CH3CH(CH3)OH* decomposition to CH3CH(CH2)OH* and H* on the (111) face of rhodium carrying 1.9 acetylacetonate groups per square nanometer, 1.57 nm² cell, acac: acetylacetonate
functional: harmonic transition-state theory on optB88-vdW//rev-vdW-DF2
remark: the same calculation in rev-vdW-DF2 missed its lab check on clean surfaces' barriers; any barrier to entering the layer is left out; may be too fast, as any rise to the separated fragments isn't counted
log10 of the reactive sticking coefficient at 300 °C, neglecting site blocking by the layer: -1.1